formula  space group  case  functional  remark  result
YSc4AlN6  No. 8  -  r²SCAN  -  calculated widest gap near the Fermi level 0.642 eV; calculated gap between filled and empty levels 0.642 eV
TaAu  -  (101)-oriented film, about 8 Å thick ({221} on the underlying cubic axes), with Cu for the outermost Au  r²SCAN  -  density of states within about 0.2 eV of the Fermi level 0.581 states/eV per atom
LiTlCl4  No. 12  freestanding sheet, 2 layers  DFT-LDA  -  electron affinity 5.79 eV
Ti6In2N(10-10) surface  No. 164  5.1 Å film  r²SCAN  -  calculated band gap 0.00 eV
La2InGe(010) surface  No. 38  6.9 Å film  GGA-PBEsol  doubtful: the cell's symmetry or starting geometry may have kept it from a lower structure  work function 3.22 eV
Ti3CrN4  No. 47  -  GGA-PBEsol  -  density of states within about 0.4 eV of the Fermi level 0.463 states/eV per atom; spin polarisation near the Fermi level 6.85 %; largest spin moment on one atom 1.877 μB
ordered AuInTe1.75Se0.25  No. 8  -  r²SCAN  -  volume 34.2 Å³ per atom
CrB-type niobium monoboride(100) surface  -  4.9 Å film  optB88-vdW  doubtful: it includes the strain energy of another functional's geometry  surface energy 3.83 J/m²